With GGA-PBEsol, we obtain for cadmium incorporated on the copper sublattice (Cd_Cu) in InCuGe₂O₆ [R3] (1-in-4 replacement) a substitution energy of -0.86 eV.
Calculations on a neutral Ni vacancy (next to 1 Ni and 11 Pt) in Pt13Ni3 [Amm2] (32-atom cell, Ni-rich) with MACE-MPA-0 (machine-learned potential) yield a formation energy of 1.11 eV.
Calculations on a sheet of BiTe2 [C2/m] (1 layer) with HSE06+D3(BJ) yield a calculated smallest direct gap of 1.607 eV and a hole mass (harmonic mean over directions) of 0.192 m_e.
With r2SCAN meta-GGA, we obtain for SrMnAsO6 [P312] a lattice constant a of 4.896 Å and a lattice constant c of 5.430 Å.